{"compound": "magnesium zinc selenide MgZn2Se3", "space_group": "Cc", "method": "r²SCAN+rVV10", "modulus of rigidity (G) [GPa]": 24, "Young's modulus [GPa]": 64}
{"compound": "Hf3TiC4", "space_group": "Pm-3m", "method": "DFT-r2SCAN", "modulus of rigidity (G) [GPa]": 191, "Young's modulus [GPa]": 456}
{"compound": "Cs2AuHg", "space_group": "Amm2", "method": "DFT-r2SCAN", "modulus of rigidity (G) [GPa]": 6, "Young's modulus [GPa]": 14}
{"compound": "potassium silver hafnium telluride KAgHfTe3", "space_group": "P21/m", "method": "DFT-r2SCAN", "modulus of rigidity (G) [GPa]": 13, "Young's modulus [GPa]": 34}
{"compound": "calcium indium sulfide Ca2In2S5", "space_group": "P-3m1", "method": "r²SCAN+rVV10", "modulus of rigidity (G) [GPa]": 17, "Young's modulus [GPa]": 46}
{"compound": "calcium titanium tungsten oxide Ca2TiWO6", "space_group": "P21/c", "method": "r²SCAN+U", "modulus of rigidity (G) [GPa]": 87, "Young's modulus [GPa]": 226}
{"compound": "ScTi5N4", "space_group": "C2/m", "method": "DFT-r2SCAN", "modulus of rigidity (G) [GPa]": 134, "Young's modulus [GPa]": 330}
{"compound": "alpha-Mg2V2O7", "method": "r²SCAN+rVV10", "modulus of rigidity (G) [GPa]": 58, "Young's modulus [GPa]": 146}
{"compound": "ScHf3Co8 intermetallic", "space_group": "R3m", "method": "DFT-r2SCAN", "modulus of rigidity (G) [GPa]": 82, "Young's modulus [GPa]": 211}
{"compound": "Li4CrSbO6", "space_group": "C2", "method": "r²SCAN+U", "modulus of rigidity (G) [GPa]": 72, "Young's modulus [GPa]": 176}
{"compound": "Mn2Ga3 intermetallic", "space_group": "P4132", "method": "DFT-r2SCAN", "modulus of rigidity (G) [GPa]": 44, "Young's modulus [GPa]": 108}
{"compound": "beta-Li3PO4", "method": "DFT-r2SCAN", "modulus of rigidity (G) [GPa]": 46, "Young's modulus [GPa]": 115}